Q: What does r2SCAN+rVV10 give for the actinium magnesium antimonide AcMg3Sb3 in #148?
A: The bulk modulus is 42 GPa.